Task: estimate the PBEsol on HSE06 geometries result for Nb on Zr's site in monoclinic ZrO2 [P21/c] (charge 0, spin 1/2, about C1 symmetry, nucleus: O with 3 Zr at 2.16 to 2.28 Å and 1 Nb at 2.17 Å, 2.17 Å from the atom with the most spin).
Answer: a_iso(¹⁷O) 2.16 MHz, uniaxial hyperfine constant b of the oxygen-17 nucleus (A∥ = a + 2b) -3.55 MHz, oxygen-17 quadrupole coupling constant (QCC) -1.08 MHz and spin-up minus spin-down electron count in the atom's Voronoi cell 0.034 electrons

Task: estimate the HSE06 result for the Lu-La pair (Lu(Hf)–La(Hf)) in monoclinic HfO₂ [P2₁/c, #14] (charge -1, spin 1/2, about C1 symmetry, nucleus: Hf with 7 O at 2.04 to 2.22 Å, 3.03 Å from the atom with the most spin) (remark: this charge is never the stable one; the isotropic part lacks core polarization).
Answer: ¹⁷⁷Hf isotropic hyperfine parameter a_iso -6.75 MHz and ¹⁷⁷Hf anisotropic hyperfine parameter b (A∥ = a + 2b) -0.34 MHz

Q: What does HSE06 give for a Mn substitutional on Ti (Mn(Ti)) in rutile (O₂Ti) (net spin 3 μB at charge 0 and 4 μB at charge -1) (remark: depends on the cell's size; the host also self-traps holes; such barriers missed their lab check, and real ones can be far lower)?
A: The classical h⁺ capture barrier (CCD curve crossing, q_initial = -1) is 0.06 eV and the Marcus hole-capture barrier, q = -1 is 0.05 eV.

Q: What does HSE06 on r2SCAN geometries give for an O atom (bonded to 2 Ga and 1 Zn; to 1 Ga and 2 Zn without the defect; 3.74 Å from the defect) at interstitial H (charge -1; as a hydroxyl; nearest metals Zn at 2.4 Å, Ga at 2.5 Å, Ga at 2.6 Å, Zn at 2.7 Å and Ga at 3.0 Å) in amorphous Ga-Zn oxide (Ga:Zn = 1:1) (remark: such values missed their lab check; a learned potential made the glass; metals trap two of the electrons; includes a lasting rearrangement of the glass)?
A: The ¹⁷O C_Q is 3.38 MHz.

Task: estimate the r2SCAN on HSE06 geometries result for antisite B on the N sublattice (B(N)) in BN [F4̄3m, #216] (charge 0, spin 1, about Cs symmetry, nucleus: B with 3 N at 1.55 to 1.58 Å and 1 B at 1.59 Å, 1.59 Å from the atom with the most spin) (remark: the ground state is unsure; in a test radical the isotropic part was over 25% off the all-electron value).
Answer: isotropic hyperfine parameter a for ¹¹B -8.50 MHz and dipolar hyperfine coupling T of ¹¹B (A∥ = a_iso + 2T) 2.27 MHz

Task: estimate the optB88-vdW//rev-vdW-DF2 result for the reaction Ti(CH3CH(CH3)O)2* + H* → Ti(CH3CH(CH3)O)* + CH3CH(CH3)OH* on Si/Ti-terminated Ti5Si3(0001) (remark: this method puts whole depositions too far uphill; the program warned about an electronic state).
Answer: Δ_rE for separately adsorbed species 2.51 eV

Q: What does r2SCAN+rVV10 give for rock-salt AlN co-doped with 8.33 at.% Sr and 8.33 at.% Si (cation basis) (stress-free, one quasi-random Al40Sr4Si4N48 cell)?
A: The mean Al charge state from Bader partitioning, positive for electron loss is 2.52 e, the mean Si charge state from Bader partitioning, positive for electron loss is 3.11 e, the mean Sr charge state from Bader partitioning, positive for electron loss is 1.39 e and the mean N charge state from Bader partitioning, positive for electron loss is -2.48 e.

Q: What does RPBE//rev-vdW-DF2 give for the reaction Ti(N(CH3)2)2Cl2* → Ti(N(CH3)2)Cl2* + N(CH3)2* on Al-terminated Al3Ti(110) precovered with 17.1 H per nm² (1.4 nm² cell) (remark: the layer rearranges into a higher form than its reference, and a lower one may exist; the search may have missed a lower arrangement of the layer; the reactant is unbound in this method, so this means little)?
A: The activation energy from the adsorbed reactant is 0.51 eV.

Q: What does binary-encounter-Bethe (BEB) theory on G0W0 levels//ωB97X-D3(BJ) give for gaseous Co(CF3)(CO)4 (name: tetracarbonyl(trifluoromethyl)cobalt) (remark: not checked against measurements)?
A: The electron-impact TICS at 70 eV is 19.1 Å², the electron-impact TICS at 100 eV is 20.2 Å², the electron-impact TICS at 200 eV is 18.3 Å², the electron-impact TICS at 500 eV is 12.1 Å² and the electron-impact TICS at 1000 eV is 7.69 Å².

Q: What does r2SCAN give for an O vacancy near the interface of SiO₂ on strain-relaxed Si₀.₅Ge₀.₅(001) (0.0 Å into the amorphous SiO2 from interface 1) (remark: one site in one model; shallow levels aren't counted)?
A: The defect charge q stable over the whole Si₀.₅Ge₀.₅ bandgap is 0.00 e.

Q: What does transition-state theory with Eckart tunneling on PBE0-D3(BJ)//ωB97X-D3(BJ) give for the reaction MoI₄(g) + SiH₃N(CH₃)₂(g) → Mo(N(CH₃)₂)I3(g) + SiH₃I(g) (ligand exchange) (remark: not checked against measurements)?
A: The base-10 logarithm of the limiting high-pressure rate constant k_∞ in cm³ molecule⁻¹ s⁻¹ at 100 °C is -18.8, the base-10 logarithm of the limiting high-pressure rate constant k_∞ in cm³ molecule⁻¹ s⁻¹ at 200 °C is -18.1, the base-10 logarithm of the limiting high-pressure rate constant k_∞ in cm³ molecule⁻¹ s⁻¹ at 300 °C is -17.7 and the base-10 logarithm of the limiting high-pressure rate constant k_∞ in cm³ molecule⁻¹ s⁻¹ at 400 °C is -17.3.

Task: estimate the PBEsol ΔSCF on r2SCAN+rVV10 geometries result for a surface Cl atom (bonded to Ge, and to Mg of the adsorbate; 0.2 Å below the adsorbate-free surface's top heavy atom) beside reacted MgCp2 (turned into C10H10ClMg (with Cl from the slab, on Cl and Si)) on Cl-terminated Si₀.₅Ge₀.₅(100)-(2×1) (one Cl per dimer atom) (coverage 0.82 per nm²) (remark: its lab check passed, but had no case like this; one random arrangement of the alloy; other products may be lower).
Answer: Cl 2p3/2 core ionization energy (relative to the vacuum level of the surface with no adsorbate, calibrated using one experimental peak) 204.61 eV

Task: estimate the rev-vdW-DF2//r2SCAN+rVV10 result for HBr adsorbed on AlN(0001) with 3/4 ML F (three F per four top Al atoms) (coverage 1.00 per nm², intact) (remark: not checked against measurements; the slab has an unscreened polarization field; at best metastable, as a reacted form is lower in r2SCAN+rVV10; a bond of the surface opens).
Answer: energy of adsorption, negative when adsorption is favorable -0.91 eV

Q: What does r2SCAN+rVV10 give for one Re atom on free-standing monolayer h-BN with a four-atom hole (one N and its three neighbours) whose 6 rim atoms each carry one H (remark: this method missed its lab check)?
A: The transition-state energy relative to the isolated atom, for passage through the sheet is 1.04 eV, the saddle-point energy for Re permeation through the sheet, relative to bulk Re is 9.00 eV and the energy of the penetration transition state referenced to the adatom on the pristine sheet is 1.26 eV.

Q: What does transition-state theory with Eckart tunneling on PW6B95-D3(BJ)//ωB97X-D3(BJ) give for the gas-phase abstraction Cu(hfac)(cod) + H → Cu(cyclo[CH2CH2CHCHCH2CHCHCH])(hfac) + H2 (cod: 1,5-cyclooctadiene, hfac: hexafluoroacetylacetonate) (remark: not checked against measurements)?
A: The base-10 logarithm of the limiting high-pressure rate constant k_∞ in cm³ molecule⁻¹ s⁻¹ at 100 °C is -11.9, the base-10 logarithm of the limiting high-pressure rate constant k_∞ in cm³ molecule⁻¹ s⁻¹ at 200 °C is -11.7, the base-10 logarithm of the limiting high-pressure rate constant k_∞ in cm³ molecule⁻¹ s⁻¹ at 300 °C is -11.5 and the base-10 logarithm of the limiting high-pressure rate constant k_∞ in cm³ molecule⁻¹ s⁻¹ at 400 °C is -11.3.

Task: estimate the r2SCAN result for Ag at the coincidence interface of Mo(110) with Si-terminated 3C-SiC(111) (one solute atom per 0.84 nm², matched at 6:5 surface cells, rotated by 19.5°, SiC strained by 2.3% and 0.2%) (remark: this method missed its lab check; an idealized interface, with no sites tried inside the SiC; includes a transfer of charge that parted faces wouldn't have).
Answer: Rice-Wang embrittlement energy per solute atom, signed negative for embrittlers and positive for cohesion enhancers, solute ending up on the SiC fracture surface -0.96 eV and change in ideal work of separation per unit area on solute segregation, solute remaining on the SiC surface -0.18 J m-2